Computed values

formula & case & functional & remark & result \\
\hline
an N vacancy near the interface of SiO2 on GaN(1-100) & 0.5 Å into the GaN from interface 1, total charge +1, reaction: the N vacancy + H2 → 2 H on its cations & r²SCAN & one path at one site in one model; may include a change elsewhere in the stack; only one step of a longer route, starting from an intermediate; not checked against measurements & forward energy barrier 0.27 eV; reverse activation energy 1.55 eV; energy change of the reaction (products minus reactants) -1.28 eV \\
clean m-HfO2(-111) & ligand transfer O* + GeF4 → O-GeF3* + F*, which hands F to a top Hf atom (originally bonded to 6 O), 1.31 nm² cell & RPBE//r2SCAN+rVV10 & not checked against measurements; the ligand ends on another atom & E_rxn at the lowest-energy site found, separated reactants → product -1.17 eV \\
hexagonal La2O3 & hafnium–vacancy defect pair (Hf_La–V_La), charge -2, on the O site with 4 La at 2.37 to 2.45 Å & r²SCAN & - & q_Bader(La) for one atom 4.7 Å from the defect center 2.08 e; q_Bader(O) for one atom 4.8 Å from the defect center -1.42 e; q_Bader(O) for one atom 4.9 Å from the defect center -1.42 e; q_Bader(La) for one atom 5.2 Å from the defect center 2.08 e; q_Bader(O) for one atom 5.3 Å from the defect center -1.34 e; q_Bader(La) for one atom 5.5 Å from the defect center 2.08 e \\
bare RuAl(110) & ordered monolayer of the thiol C18H38S (R-SH → RS* + ½ H2, R = octadecyl), 3.99 molecules per nm², 1 per cell & rev-vdW-DF2 & r2SCAN+rVV10's magnetism here may be an artefact & number of gauche defects in the chains 0 per cell; average number of bonds formed with the substrate 2 per molecule; average adsorbate–substrate bond length d(S–Ru) 2.33 Å \\